First-principles data

Task: estimate the PBE0-D3(BJ)//ωB97X-D3(BJ) result for dissociative electron attachment to gas-phase CHF2O yielding H⁻ and COF2 (parent molecule: difluoromethoxy radical) (remark: not checked against measurements).
Answer: thermochemical threshold at 0 K -0.33 eV

Q: What does CCSD(T)//ωB97X-D3(BJ) give for the gas-phase ion-pair formation e⁻ + c-C6H12 → C6H11⁺ (SMILES [CH]1CCCCC1) + H⁻ + e⁻ (parent molecule: cyclohexane) (remark: not checked against measurements)?
A: The thermochemical threshold at 0 K is 10.58 eV.

Task: estimate the B2GP-PLYP-D3(BJ)//ωB97X-D3(BJ) result for the gas-phase dissociative ionization e⁻ + SiMe(NH2)3 → SiMe(NH2)2⁺ + NH2 + 2 e⁻ (remark: not checked against measurements).
Answer: thermochemical threshold at 0 K 10.08 eV

Q: What does PBE0-D3(BJ)//ωB97X-D3(BJ) give for the gas-phase dipolar dissociation e⁻ + Fe(CO)(NO)2 → Fe(NO)2⁻ + CO⁺ + e⁻ (remark: not checked against measurements)?
A: The thermochemical threshold at 0 K is 14.16 eV.